{"formula": "AuSbBr4", "sg": "C2/c, No. 15", "xc": "r2SCAN+rVV10", "bromine 4p band centre (filled states only, valence band top at zero) [eV]": -2.43}